First-principles data

Task: estimate the a collision-limit estimate on r2SCAN-D4//PBE0-D3(BJ) result for the gas-phase reaction SiCpMe3 → SiCpMe2 + Me (remark: not checked against measurements).
Answer: log10 of the upper limit to the high-pressure-limit rate constant (s⁻¹) at 200 °C -20.2, log10 of the upper limit to the high-pressure-limit rate constant (s⁻¹) at 300 °C -13.4 and log10 of the upper limit to the high-pressure-limit rate constant (s⁻¹) at 400 °C -8.7

Q: What does one-shot HSE06 on r2SCAN+rVV10 orbitals and geometries give for a free-standing (01-12) film of 14 cation layers cut from α (corundum, R-3c) Al2O3 (indexed on a 4.8 × 4.8 × 13.0 Å cell, bare) (remark: not checked against measurements; the k-mesh can miss a band edge)?
A: The mean electron affinity χ of the two faces, referenced to the bulk conduction band minimum is -0.01 eV.

Q: What does DFT-PBEsol give for the band of the N-H stretch of hydrogen-bonded NH bonded to two Si (one mode per cell) at the reacting site after the step N-H* + SiMe3Cl → N-SiMe3* + HCl on (0001)-oriented β-Si$_{3}$N$_{4}$ with 6.0 NH$_{2}$ and 6.0 NH surface species per nm² (cell area 1.5 nm²) (remark: not checked against measurements; the product may have lower forms)?
A: The out-of-plane IR intensity per cell is 78 km/mol.

Q: What does PBEsol on r2SCAN geometries give for interstitial N (1.2 Å outside the electrode's outer plane; nearest its centre are N at 0.0 Å, N at 1.4 Å and Ti at 2.0 Å) in a stack of amorphous HfO2 between TiN(001) electrodes with 5.2 more O per nm² (remark: atoms' shifts narrowly missed their lab check; one small model of the interface; the stack has a lower, rebuilt form; includes a wider rearrangement of the stack)?
A: The initial-state O 1s XPS shift produced by the defect at a single atomic site 3.2 Å from its center is -0.13 eV, the initial-state Ti 2p XPS shift produced by the defect at a single atomic site 3.3 Å from its center is 0.11 eV and the initial-state N 1s XPS shift produced by the defect at a single atomic site 3.6 Å from its center is -0.32 eV.

Task: estimate the ωB97M-V//r2SCAN+rVV10 with a CCSD(T) cluster correction result for the reaction SiHCl(g) + H* → SiH2Cl* (insertion in a surface bond) at a surface C atom at a step's edge on H-terminated 4H-SiC(0001) with bilayer steps (2.62 nm² surface cell) (remark: not checked against measurements).
Answer: reactant adsorption energy (negative if bound) -0.53 eV and ΔE$_{rxn}$ from the separated reactants to the product -1.89 eV

Task: estimate the ωB97X-D3(BJ) result for gaseous Sn(OEt)⁺ (singlet, cation of: ethoxotin).
Answer: Hirshfeld atomic charge of Sn 1.01 e and Hirshfeld fragment charge of the ethoxido ligand -0.02 e

Q: What does r2SCAN+rVV10 give for an M-phase (P21/c) HfO$_{2}$ (-111) film with 5 layers of metal ions and vacuum on both sides (lateral cell dimensions optimized, as-cut areas used, no adsorbates) (remark: not checked against measurements; the k-mesh can miss a band edge)?
A: The mean electron affinity χ of the two faces, referenced to the bulk conduction band minimum is 2.72 eV.

Task: estimate the harmonic transition-state theory on RPBE//rev-vdW-DF2 result for the step from cyclo[CCHCH(O)CHCH]* and O* (initial state) to cyclo[CCCH(O)CHCH]* and OH* (final state) on the Ru(10-11) facet (remark: the barrier may be too low, as DFT didn't follow the whole path).
Answer: log10 of the forward rate coefficient in s⁻¹ per surface site at 200 °C, for unit coverages of the reactants -4.9, log10 of the forward rate coefficient in s⁻¹ per surface site at 300 °C, for unit coverages of the reactants -1.8, log10 of the forward rate coefficient in s⁻¹ per surface site at 400 °C, for unit coverages of the reactants 0.5 and log₁₀(k_−1/s⁻¹), reverse step, per site with θ = 1 for each reacting adsorbate, T = 300 °C 6.2

Task: estimate the spin-polarized r2SCAN+rVV10 on geometries relaxed without spin result for a (001)-oriented SrRuO$_{3}$/P4mm-BaTiO$_{3}$/SrRuO$_{3}$ heterostructure with SrO-terminated electrodes under short-circuit boundary conditions (17 cation planes thick, ending in TiO2, cubic perovskite SrRuO3 strained to fit the film, abrupt single-domain model, with Al in place of all the outermost cations at its top interface, polarized toward the top interface) (remark: the same calculation in HSE06 missed its lab check; sensitive to spin).
Answer: electron barrier height for polarization directed away from the interface 1.15 eV, conduction-band offset from the electrode Fermi level (P toward the interface) 1.55 eV, φ$_{Bp}$ at the interface where P points from the electrode into the film 1.08 eV and hole Schottky barrier height with polarization pointing toward the interface 0.68 eV

Q: What does DFT (LDA) give for perovskite LaAlO3 ((001) film at +3% biaxial strain, space group Imma, pseudocubic axes a ≤ b) (remark: the same calculation in r2SCAN+rVV10 missed its lab check; r2SCAN+rVV10 missed a lab check of how strain shifts anatase's soft mode)?
A: The soft phonon frequency for polarization along a is 142 cm⁻¹, the frequency of the b-polarised soft phonon is 142 cm⁻¹, the soft-mode frequency along the c axis is 173 cm⁻¹, the soft-mode fraction of the ionic dielectric constant along a is 0.50, the relative weight of the soft mode in the phonon part of the permittivity (E ∥ b) is 0.51 and the relative weight of the soft mode in the phonon part of the permittivity (E ∥ c) is 0.79.

Q: What does r2SCAN+rVV10 give for CHF$_{3}$ on am-SiO$_{2}$ with a surface Si-CH$_{3}$ concentration of 4.1×10¹⁴ cm⁻² (not dissociated, surface concentration 0.69E14 cm-2) (remark: one small patch, and a learned potential made the glass)?
A: The Bader charge on the adsorbate (net, positive for electron loss) is -0.02 e and the adsorption-induced vacuum level shift is 0.16 eV.

Q: What does DFT (LDA) give for monoclinic P21/c ZrO$_{2}$ with uncompensated V_O on 6.25% of the O sites (Zr$_{32}$O$_{60}$ supercell, cell shape and volume relaxed to zero stress) (remark: not checked against measurements)?
A: The energy relative to the polar orthorhombic Pca2_1 phase is -26.4 meV per formula unit.